Simulation summary

An H atom (neighbours Ga at 1.64 Å (which has 4 O), Zn at 1.78 Å (3 O); nearest O at 2.79 and 2.82 Å) at an O vacancy holding two H (charge +1; as one H on metal and a hydroxyl; the missing O was bonded to 1 In, 1 Ga and 1 Zn; nearest metals Ga at 1.7 Å, Zn at 2.0 Å, Zn at 2.9 Å, In at 3.0 Å and In at 3.6 Å) in low-density a-InGaZnO4 (ρ = 5.24 g/cm³) was studied in HSE06 on r2SCAN geometries (remark: not checked against measurements; a learned potential made the glass), where its ¹H isotropic hyperfine parameter a equals 6.8 MHz, its principal value of A(¹H) with the smallest magnitude equals 5.9 MHz, its second-strongest principal hyperfine coupling to the hydrogen-1 nucleus equals 6.3 MHz and its ¹H HFCC (largest-magnitude principal component) equals 8.3 MHz.

Within r2SCAN+rVV10, one Xe atom in amorphous SiO2 (low density) (energetically preferred site in one glass model, centered 3.7 Å from the nearest atom of the unperturbed network, closest approach Xe–O at 3.71 Å) (remark: not checked against measurements; the glass is a bond-switching model) is found to have an incorporation energy relative to the isolated gas species (negative if bound) of -0.37 eV and a change in zero-point energy on dissolution of 0.00 eV.